DFT results

first transition state for Si-Ge bond cleavage by HF with H3O⁺ in the SiGe cluster model Si(GeH3)2(OH)-GeH3 in water, 3 further explicit waters, etchant at 1 mol/L, its parts already together, associative path; at this point: Si-F forms and H transfer by ωB97M-V/SMD//B3LYP-D4 => Wiberg bond index (WBI) for the Si-Ge bond to the departing group 0.97, charge of the central Si in Knizia's intrinsic atomic orbital scheme 0.54 e, IAO charge on the leaving Ge 0.27 e, WBI of the forming Si–F bond 0.16
monoclinic hafnium dioxide (P2_1/c), Br substituting for O (BrO), charge 0, spin 1/2, on the O site with 3 Hf at a mean 2.08 Å, about C1 symmetry, nucleus: O with 4 Hf at 2.12 to 2.21 Å, 2.12 Å from the atom with the most spin by r2SCAN on HSE06 geometries (remark: in a test radical the isotropic part was over 25% off the all-electron value) => ¹⁷O isotropic hyperfine coupling constant -2.96 MHz, A_dip(¹⁷O) (A∥ = A_iso + 2A_dip) -2.94 MHz
bare (0001)-oriented cobalt surface, surface Co atom (bonded to 9 Co, and to O of the adsorbate; 0.1 Å above the adsorbate-free surface's top heavy atom; one of 2 alike) beside the adsorbed product of the step OMe* → O* + CH3* (earlier: OMe is adsorbed alone), 1.19 nm⁻² coverage by PBEsol ΔSCF on r2SCAN+rVV10 geometries (remark: its calibration, in a metal, may not carry over; the product may have lower forms; about the mean of a spin-split line) => Co 2p3/2 binding energy (referenced to the Fermi level, calibrated to one measured line) 778.39 eV
copper at the Σ5 (001) twist grain boundary in face-centered cubic aluminum, one solute per 0.80 nm² of boundary area by r2SCAN (remark: not checked against measurements) => ΔE_seg,FS from substitutional bulk Al, minimum-energy site on either fracture surface, negative if bound 0.02 eV
4H-SiC (P63mc), As on Si's site next to S on C's site, 4H polytype, charge +1, on the Si site with 4 C at 1.89 to 1.90 Å and the C site with 4 Si at 1.88 to 1.90 Å, atom: As with 3 C at 1.92 Å, 3 Si at 2.51 to 2.52 Å and 1 S at 2.67 Å, part of the defect by r2SCAN ΔSCF (remark: such values missed their lab check) => As 3d core-level shift with respect to As_Si in the +1 charge state -1.55 eV, initial-state component of the As 3d XPS chemical shift, referenced to arsenic substituting for silicon in the +1 charge state -1.38 eV, core-hole screening contribution to the As 3d binding-energy shift with respect to substitutional As_Si with charge +1 -0.17 eV
β-Ga2O3:Mn (C2/m) with [Mn] = 3.2×10²¹ cm⁻³ (8.33% of the Ga sites), ordered array of neutral impurities, 6 nearest-neighbor O, pure host's r2SCAN lattice, local symmetry C_s, spin-orbit coupling neglected by HSE06 on r2SCAN geometries (remark: not checked against measurements; another form is close in energy, and other methods may prefer it; other states lie between the host-like edges) => computed doped-minus-undoped band gap difference using the host-like band edges 0.211 eV, computed E_g between filled and empty bands (doped supercell, sampled k-points) 2.413 eV
product complex of the gas-phase ligand exchange Pt(acac)2 + SiH2Cl2 → PtH(acac) + SiHCl2OC(CH3)(CHC(CH3)(O)), singlet; acac: acetylacetonate by ωB97M-V//ωB97X-D3(BJ) (remark: not checked against measurements) => enthalpy relative to the separated reactants at 298 K -80.3 kJ/mol
reaction Ti(cyclo[CCHCHCHCH])(Cp)* → Ti(Cp)* + cyclo[CCHCHCHCH]* on Si/Ti-terminated Ti5Si3(0001) by harmonic transition-state theory on rev-vdW-DF2 (remark: this method missed its lab check on barriers; the program warned about an electronic state; an adsorbate's ring lies on the surface, and has nearly left its metal; the path may rise further; only an estimate, as no saddle converged) => lg(k_fwd/s⁻¹) at 200 °C 6.1, lg(k_fwd/s⁻¹) at 300 °C 7.2, lg(k_fwd/s⁻¹) at 400 °C 7.9